formula, symmetry, system, theory, remark, Ru-S bond length (most elongated bond of this type) under a tensile strain of 9.4% [Å], Ru-S bond length (most elongated bond of this type) under a tensile strain of 10% [Å], Ru-S bond length (most elongated bond of this type) under a tensile strain of 12.5% [Å]
Ru, "P63/mmc, no. 194", "ordered alloy with S substituting for 1 of 16 Ru atoms, neutral Ru15S cell of symmetry Pm, in tension along [0001], other stresses relaxed", DFT-r2SCAN, "the cell distorts with no load, and only one orientation of that was followed", 3.126, 3.154, 3.289